underdense amorphous InGaZnO4 of density 5.24 g/cm³, In atom (neighbours O at 2.09, 2.10, 2.15, 2.29, 2.29 and 2.43 Å; nearest metal Zn at 2.98 Å; 4.87 Å from the defect) at an O vacancy holding one H (charge 0; as H on metal; the missing O was bonded to 2 Ga and 1 Zn; nearest metals Ga at 1.8 Å, Ga at 2.0 Å, Zn at 2.3 Å, In at 3.4 Å and In at 3.9 Å) by LAK on r2SCAN geometries (remark: a learned potential made the glass; it may ionize in a larger cell; this form is never the stable one in HSE06) → net s spin on the atom (in its PAW sphere) 0.003 electrons, net p spin on the atom (in its PAW sphere) 0.001 electrons, net d spin on the atom (in its PAW sphere) 0.000 electrons